Calculated properties

With harmonic transition-state theory on r²SCAN+rVV10//rev-vdW-DF2, we obtain for the elementary step AlH$_{3}$(N(CH$_{3}$)$_{3}$)(ads) → AlH$_{3}$(ads) + N(CH$_{3}$)$_{3}$(ads) on Ru(0001) bearing a Cl precoverage of 5.9 nm⁻² (slab area 1.02 × 10⁻¹⁴ cm² per cell) (remark: the same calculation in rev-vdW-DF2 missed its lab check on clean surfaces' barriers; the barrier may be too high, as the path starts above the reactants' lowest state; may be too fast, as any rise to the separated fragments isn't counted) a lg(k$_{fwd}$/s⁻¹) at 200 °C of -6.3, a lg(k$_{fwd}$/s⁻¹) at 300 °C of -2.9, a lg(k$_{fwd}$/s⁻¹) at 400 °C of -0.4 and a log10(reaction probability per collision from the gas) at 300 °C, site blocking by the layer ignored of 0.0.
Calculations on CH$_{3}$N(CH$_{3}$)CH$_{2}$C(CH$_{2}$)O(ads) → CH$_{3}$N(CH$_{3}$)CHC(CH$_{2}$)O(ads) + H(ads) on NiSi(010) (Ni/Si termination, b < a < c) with harmonic transition-state theory on RPBE//rev-vdW-DF2 yield a lg(k$_{fwd}$/s⁻¹) at 200 °C of 12.3, a lg(k$_{fwd}$/s⁻¹) at 300 °C of 12.8, a lg(k$_{fwd}$/s⁻¹) at 400 °C of 13.1 and a lg(k$_{rev}$/s⁻¹) at 300 °C, site-normalised, unit coverages of 6.8.
Calculations on the reaction IrCl3* + B* → IrCl2* + BCl* on Ir(111) precovered with 21.3 B per nm² (periodic surface cell of 1.03 square nanometres) with harmonic transition-state theory on r²SCAN+rVV10//rev-vdW-DF2 (remark: the same calculation in rev-vdW-DF2 missed its lab check on clean surfaces' barriers; the surface itself rearranges; it may split as it lands; the saddle has no imaginary mode on a rigid slab; the layer rearranges into a higher form than its reference, and a lower one may exist; the search may have missed a lower arrangement of the layer; the barrier may be too low, as DFT didn't follow the whole path; may be too fast, as any rise to the separated fragments isn't counted) yield a log₁₀(k$_{1}$/s⁻¹), forward step, per site with θ = 1 for each adsorbed reactant, T = 200 °C of 7.7, a log₁₀(k$_{1}$/s⁻¹), forward step, per site with θ = 1 for each adsorbed reactant, T = 300 °C of 8.7 and a log₁₀(k$_{1}$/s⁻¹), forward step, per site with θ = 1 for each adsorbed reactant, T = 400 °C of 9.4.
With harmonic transition-state theory on rev-vdW-DF2, we obtain for the reaction MoO2(acac)2* → MoO(acac)2* + O* on Mo(321) precovered with 7.8 O per nm² (1.67 nm² cell, acac: acetylacetonate) (remark: this method missed its lab check on clean surfaces' barriers; the barrier may be far too high, as the top wasn't joined to the reactant; no saddle, as the path falls straight to the products; may be too fast, as any rise to the separated fragments isn't counted) a lg(k$_{fwd}$/s⁻¹) at 200 °C of 7.1, a lg(k$_{fwd}$/s⁻¹) at 300 °C of 7.7, a lg(k$_{fwd}$/s⁻¹) at 400 °C of 8.1 and a log10(reaction probability per collision from the gas) at 300 °C, site blocking by the layer ignored of 0.0.